Formula  Symmetry  System  Method  Result
orthorhombic Pt3Ag2IrMo2  #25  under uniaxial strain of -2% in the [001] direction  DFT-r2SCAN  longest Pt bond length in the first coordination shell 2.828 angstrom; strain averaged over the two transverse directions 0.652 %
PtNi  Pmmn  -1% uniaxial strain along [001]  DFT-PBEsol  longest Pt bond length in the first coordination shell 2.726 angstrom; strain averaged over the two transverse directions 0.368 %
C16H12N2O8PtS4  P-1  at 4 GPa  r2SCAN+D3(BJ)  longest Pt bond length in the first coordination shell 2.301 angstrom; relative change in volume ΔV/V0 -13.71 %
orthorhombic Pt5Mo3  #25  under uniaxial strain of +3.6% in the [100] direction  DFT-r2SCAN  longest Pt bond length in the first coordination shell 2.896 angstrom; strain averaged over the two transverse directions -1.245 %